Calculated properties

Crystal, Method, Remark, s.d. of the 0/-1 charge transition level (CTL) among sites beside voids [eV], s.d. of the -1/-2 charge transition level (CTL) among sites beside voids [eV]
"molecular O2 trapped interstitially in an amorphous In/Ga/Zn oxide, In:Ga:Zn = 5:1:3", DD-PBE0, "a learned potential made the glass; not checked against measurements, and a related check on crystals missed", 0.33, 0.30